At the r²SCAN on r²SCAN+rVV10 geometries level, a surface Mo atom (bonded to O and 10 Mo, and to C of the adsorbate; 1.1 Å below the adsorbate-free surface's top heavy atom) beside intact adsorbed 3-hexyne on Mo(110) slab with a p(2×1) array of O adatoms in threefold-coordinated hollows (½ monolayer) (coverage 0.89 × 10¹⁴ cm⁻²) (remark: a bond of the surface opens) shows a Mo Bader charge (ground state) of 0.64 e and a Mo Bader charge (core-hole state, incl. hole charge) of 0.18 e.